Computed values

Compound & Space group & Case & Theory & Remark & Defect formation energy of dissolved Ir, carbon chemical potential from diamond, Ir from its bulk [eV] \\
\hline
tantalum(IV) carbide (TaC) & Fm-3m & iridium on the carbon site & RPBE on r2SCAN geometries & not checked against measurements & 4.82 \\